{"formula": "P63/mmc Ru(0001) on Pnnm InS(010)", "xc": "r2SCAN+rVV10 with HSE06 band edges", "remark": "this method failed a lab check: a barrier's change between two metals on one substrate", "ΦBn [eV]": 0.358, "ΦBp [eV]": 1.53}
{"formula": "P63/mmc Mg(0001) on R-3c AlF3(0001)", "xc": "r2SCAN+rVV10 with HSE06 band edges", "remark": "this method failed a lab check: a barrier's change between two metals on one substrate", "ΦBn [eV]": 2.59, "ΦBp [eV]": 8.15}
{"formula": "Pb(100) contact on ZrGeO4(001)", "xc": "r2SCAN+rVV10 with HSE06 band edges", "remark": "this method failed a lab check: a barrier's change between two metals on one substrate", "ΦBn [eV]": 0.709, "ΦBp [eV]": 5.11}
{"formula": "P4/mmm MnGa(110) on P-3m1 CaMg2Bi2(0001)", "xc": "r2SCAN+rVV10 with HSE06 band edges", "remark": "this method failed a lab check: a barrier's change between two metals on one substrate", "ΦBn [eV]": 0.662}
{"formula": "MnSb(10-10) contact on ZrGeTe4(010)", "xc": "r2SCAN+rVV10 with HSE06 band edges", "remark": "this method failed a lab check: a barrier's change between two metals on one substrate", "ΦBn [eV]": 0.556, "ΦBp [eV]": 0.0823}
{"formula": "Im-3m K(100) on P212121 GeF2(100)", "xc": "r2SCAN+rVV10 with HSE06 band edges", "remark": "this method failed a lab check: a barrier's change between two metals on one substrate", "ΦBn [eV]": 1.08, "ΦBp [eV]": 4.06}
{"formula": "Pt(110) contact on CoAl2O4(110), coincidence cell 2", "xc": "r2SCAN+rVV10 with HSE06 band edges", "remark": "this method failed a lab check: a barrier's change between two metals on one substrate", "ΦBn [eV]": 3.21, "ΦBp [eV]": 1.87}
{"formula": "Ru(11-20)/monolayer TiS3 contact", "xc": "r2SCAN+rVV10 with HSE06 band edges", "remark": "the sheet didn't stay whole; this method failed a lab check: a barrier's change between two contacts, against spectra", "ΦBn [eV]": 0.0715, "ΦBp [eV]": 1.04}
{"formula": "Ag(110) contact on NdCuS2(001)", "xc": "r2SCAN+rVV10 with HSE06 band edges", "remark": "this method failed a lab check: a barrier's change between two metals on one substrate; 4f levels left out", "ΦBn [eV]": 0.649, "ΦBp [eV]": 1.42}
{"formula": "P-6m2 WN(10-10) on R3m InSe(0001)", "xc": "r2SCAN+rVV10 with HSE06 band edges", "remark": "this method failed a lab check: a barrier's change between two metals on one substrate", "ΦBn [eV]": 0.519, "ΦBp [eV]": 0.605}
{"formula": "WSi2(001) contact on hexagonal MoS2(0001), coincidence cell 2", "xc": "r2SCAN+rVV10 with HSE06 band edges", "remark": "this method failed a lab check: a barrier's change between two metals on one substrate", "ΦBn [eV]": 0.615, "ΦBp [eV]": 0.831}
{"formula": "Pt(111) contact on B(10-11)", "xc": "r2SCAN+rVV10 with HSE06 band edges", "remark": "this method failed a lab check: a barrier's change between two metals on one substrate", "ΦBn [eV]": 1.70, "ΦBp [eV]": 0.355}
{"formula": "Pb on a BAs(110) substrate", "xc": "r2SCAN with HSE06 band edges", "remark": "this method failed a lab check: a barrier's change between two contacts on one III–V crystal; this method failed a lab check: a barrier's change between two nitrides or other such compounds on Si or Ge", "ΦBn [eV]": 1.53, "ΦBp [eV]": 0.231}
{"formula": "Zr(10-10) contact on SrO(100)", "xc": "r2SCAN+rVV10 with HSE06 band edges", "remark": "this method failed a lab check: a barrier's change between two metals on one substrate", "ΦBn [eV]": 0.504, "ΦBp [eV]": 4.27}
{"formula": "Ni3S2(10-11) contact on BaO2(110)", "xc": "r2SCAN+rVV10 with HSE06 band edges", "remark": "this method failed a lab check: a barrier's change between two metals on one substrate", "ΦBn [eV]": 2.14, "ΦBp [eV]": 1.72}
{"formula": "TiGa3(112) contact on YAlO3(001)", "xc": "r2SCAN+rVV10 with HSE06 band edges", "remark": "this method failed a lab check: a barrier's change between two metals on one substrate", "ΦBn [eV]": 3.28, "ΦBp [eV]": 4.07}
{"formula": "a-Ta0.8La0.2O2.3 in contact with 4H-SiC", "xc": "r2SCAN with hybrid band edges", "remark": "a learned potential made the glass; this method failed a lab check: barrier for electrons", "conduction band offset Ec(Ta0.8La0.2O2.3) − Ec(4H-SiC) [eV]": 0.462}
{"formula": "YB6(111) contact on CaGa4O7(110)", "xc": "r2SCAN+rVV10 with HSE06 band edges", "remark": "this method failed a lab check: a barrier's change between two metals on one substrate", "ΦBn [eV]": 0.489, "ΦBp [eV]": 4.00}
{"formula": "TiSi(110) contact on KBiS2(10-14)", "xc": "r2SCAN+rVV10 with HSE06 band edges", "remark": "this method failed a lab check: a barrier's change between two metals on one substrate", "ΦBn [eV]": -0.128, "ΦBp [eV]": 1.82}
{"formula": "TiN(100) contact on Rb2S5(001)", "xc": "r2SCAN+rVV10 with HSE06 band edges", "remark": "this method failed a lab check: a barrier's change between two metals on one substrate", "ΦBn [eV]": 1.66, "ΦBp [eV]": 1.09}
{"formula": "Sn on ZnTe(001)", "xc": "r2SCAN with HSE06 band edges", "remark": "this method failed a lab check: a barrier's change between two contacts on one III–V crystal; this method failed a lab check: a barrier's change between two nitrides or other such compounds on Si or Ge", "ΦBn [eV]": 1.18, "ΦBp [eV]": 0.778}
{"formula": "MoP2(111) contact on Sb2S3(100), coincidence cell 2", "xc": "r2SCAN+rVV10 with HSE06 band edges", "remark": "this method failed a lab check: a barrier's change between two metals on one substrate", "ΦBn [eV]": 0.558, "ΦBp [eV]": 1.23}
{"formula": "Rh(111) contact on MgTa2O6(101)", "xc": "r2SCAN+rVV10 with HSE06 band edges", "remark": "this method failed a lab check: a barrier's change between two metals on one substrate", "ΦBn [eV]": 1.06, "ΦBp [eV]": 3.38}
{"formula": "Fm-3m Ag(110) on P4/mmm K2PtCl4(100)", "xc": "r2SCAN+rVV10 with HSE06 band edges", "remark": "this method failed a lab check: a barrier's change between two metals on one substrate", "ΦBn [eV]": 0.827, "ΦBp [eV]": 2.24}